First-principles data

Formula  Method  Remark  Hopping barrier along the step's foot [eV]
a single Co adatom at an A step (with a square microfacet) of Zn(0001)  RPBE  the same calculation in r2SCAN+rVV10 missed its lab check on barriers; the adatom is metastable, as it's lower once it enters or rearranges the surface  0.008